DFT-PBE predicts that zinc metavanadate (ZnV2O6) (C2, no. 5) (+1% strain applied along the [001] axis) has a conduction-band effective mass of 3.24 mₑ.
DFT-PBEsol gives Ba2O6SnTi (Pmm2, no. 25) a conduction-band effective mass of 0.36 mₑ.
DFT-PBEsol predicts that ScInSiGeO7 (P1) (-1.2% biaxial strain in the (001) plane) has a conduction-band effective mass of 0.43 mₑ.
DFT-PBE gives CaNiO2 (R-3m, no. 166) a conduction-band effective mass of 1.40 mₑ.